1. BP (F$\bar{4}$3m), Ga solute atom at an B lattice site, coherent TB on (111),, a rotation twin, charge 0: PBEsol on rescaled r²SCAN geometries (VASP) (remark: not checked against measurements) E$_{seg}$ at the site nearest the fault plane, negative for binding -0.118 eV